CaSn2Cd3O6 (P4mm) was studied in HSE06+D3(BJ), where its DOS near EF (about ±0.4 eV) equals 0.052 states/eV per atom.
Within r²SCAN, orthorhombic NbVReMoB4 (Amm2) (biaxial ε∥ = +1%, (100) plane) is found to have a DOS near EF (about ±0.4 eV) of 0.424 states/eV per atom, an elastic strain energy of 3.842 meV atom⁻¹ and an average in-plane normal stress (+ tensile, − compressive) of 5.947 GPa.
Within PBEsol, orthorhombic copper(II) tantalate (Cmmm) is found to have a DOS near EF (about ±0.4 eV) of 0.263 states/eV per atom, a degree of spin polarisation around EF of -75.39 %, a maximum local spin moment of 0.622 μ_B and a ΔE relative to the P42/mnm configuration of 35.92 meV atom⁻¹.
Within r²SCAN, orthorhombic NbRh (Pmma) is found to have a DOS near EF (about ±0.4 eV) of 0.860 states/eV per atom.
tetragonal Zr8C4O (P-4m2) (biaxial ε∥ = +1%, (001) plane) was studied in r²SCAN, where its DOS near EF (about ±0.4 eV) equals 0.491 states/eV per atom, its elastic strain energy equals 3.625 meV atom⁻¹ and its average in-plane normal stress (+ tensile, − compressive) equals 3.660 GPa.
Within PBEsol+SOC, tetragonal CoPt4Cu3 (I4/mmm) is found to have a DOS near EF (about ±0.4 eV) of 1.025 states/eV per atom, a maximum local spin moment of 1.921 μ_B and a maximum magnitude of the site-projected orbital moment of 0.073 μ_B.
orthorhombic TiRhP (Pnma) (cell parameters taken from ZrRhP) was studied in HSE06, where its DOS near EF (about ±0.4 eV) equals 0.236 states/eV per atom.
Within PBEsol, rhombohedral Cr3Mo3Si2 (R-3) (7.5 GPa) is found to have a DOS near EF (about ±0.4 eV) of 0.590 states/eV per atom.
orthorhombic Lu4CSeS (Imma) (cell parameters taken from Y4CSeS) was studied in r²SCAN, where its DOS near EF (about ±0.4 eV) equals 0.474 states/eV per atom.
orthorhombic BiPTe (Pnma) was studied in TPSS, where its DOS near EF (about ±0.4 eV) equals 0.195 states/eV per atom.
tetragonal Sn13C (I-4m2) was studied in PBEsol, where its DOS near EF (about ±0.4 eV) equals 0.218 states/eV per atom.
Within r²SCAN, cubic In4Sn4Bi3Sb (P-43m) (remark: doubtful) is found to have a DOS near EF (about ±0.4 eV) of 0.311 states/eV per atom.
tetragonal Ta2TiNb12 (I4/m) (-2.25% uniaxial strain parallel to [001]) was studied in HSEsol, where its DOS near EF (about ±0.4 eV) equals 1.191 states/eV per atom.
Within MGGAC, hexagonal Ti6Al3C2N (P6322) is found to have a DOS near EF (about ±0.4 eV) of 0.382 states/eV per atom.
VTeS (P2/m) (spins alternating (010) planes) was studied in HSE06+D3(BJ), where its DOS near EF (about ±0.4 eV) equals 0.261 states/eV per atom, its degree of spin polarisation around EF equals 12.87 % and its maximum local spin moment equals 1.564 μ_B.
Within r²SCAN, orthorhombic VCoSi (Pnma) (ε_biax = +3% in the (010) plane, all other strains zero) is found to have a DOS near EF (about ±0.4 eV) of 0.686 states/eV per atom and an average in-plane normal stress (+ tensile, − compressive) of 13.46 GPa.
monoclinic HfTi2PdNi3P4 (Pm) (2 GPa) was studied in MS-B86bl, where its DOS near EF (about ±0.4 eV) equals 0.338 states/eV per atom.
TaHf7N4 (P3m1) (-1.6% biaxial strain in the (0001) plane) was studied in r2SCAN+rVV10+SOC, where its DOS near EF (about ±0.4 eV) equals 0.523 states/eV per atom.
monoclinic Ti10B5CSi4 (Pm) (+0.5% uniaxial strain parallel to [100]) was studied in HSE06, where its DOS near EF (about ±0.4 eV) equals 0.328 states/eV per atom.
Within HSE06, monoclinic Y4CoPtPd (P2/m) is found to have a DOS near EF (about ±0.4 eV) of 0.483 states/eV per atom.
PtRhNiAl3 (Pmmm) was studied in PBEsol, where its DOS near EF (about ±0.4 eV) equals 0.386 states/eV per atom and its ΔE relative to the I4/mmm configuration equals 3.216 meV atom⁻¹.
Within optB88-vdW, tetragonal Ti2FeNi9 (P4/mmm) is found to have a DOS near EF (about ±0.4 eV) of 0.589 states/eV per atom, a degree of spin polarisation around EF of -23.14 % and a maximum local spin moment of 3.011 μ_B.
Within r²SCAN, Mn16SiGe (C2/m) is found to have a DOS near EF (about ±0.4 eV) of 1.124 states/eV per atom.
Within r2SCAN+SOC, monoclinic TaNb2Mo2W6 (Cm) (biaxial ε∥ = -3%, (100) plane) is found to have a DOS near EF (about ±0.4 eV) of 0.412 states/eV per atom.
Within rev-vdW-DF2, rhombohedral Ge3Bi2Se6 (R3m) (0.5 GPa) is found to have a DOS near EF (about ±0.4 eV) of 0.213 states/eV per atom.
monoclinic Y3ScGa2Se6 (Cm) was studied in OFR2, where its DOS near EF (about ±0.4 eV) equals 0.482 states/eV per atom.
Within rMGGAC, 4Hb-tantalum disulfide (+1.5% uniaxial strain parallel to [1-100]) is found to have a DOS near EF (about ±0.4 eV) of 0.513 states/eV per atom.
tetragonal Mo4CrSi3 (I4/mcm) (biaxial ε∥ = +0.5%, (100) plane) was studied in r²SCAN, where its DOS near EF (about ±0.4 eV) equals 0.663 states/eV per atom, its elastic strain energy equals 0.934 meV atom⁻¹ and its average in-plane normal stress (+ tensile, − compressive) equals 2.272 GPa.
tetragonal ZrTiIr4Cu2 (P4/mmm) (biaxial ε∥ = +2%, (100) plane) was studied in r²SCAN, where its DOS near EF (about ±0.4 eV) equals 0.716 states/eV per atom, its elastic strain energy equals 11.05 meV atom⁻¹ and its average in-plane normal stress (+ tensile, − compressive) equals 6.142 GPa.
Within AM05, Sc2TiN3 (Cmmm) is found to have a DOS near EF (about ±0.4 eV) of 0.220 states/eV per atom.
rhombohedral In4Ga3P5Bi2 (R3m) was studied in WC, where its DOS near EF (about ±0.4 eV) equals 0.382 states/eV per atom.
tetragonal VCoGe (P4/nmm) was studied in r²SCAN, where its DOS near EF (about ±0.4 eV) equals 0.479 states/eV per atom and its ΔE relative to the F-43m configuration equals 387.6 meV atom⁻¹.